First-principles data

With DFT-r2SCAN, we obtain for MgPtH (#123) a magnetic moment of 0.00 μB/atom.

Calculations on the (010) surface of LiZr3TaN6 (Fdd2) with DFT-r2SCAN yield an IP of 4.52 eV.